Calculated properties

| compound | symmetry | system | theory | D(E) averaged from about 0.4 eV below to about 0.4 eV above EF [states/eV per atom] |
|---|---|---|---|---|
| Co3Sn7 | #229 | cadmium substituting for tin (CdSn) (7-fold site), 1 out of 28 | PBEsol | 0.446 |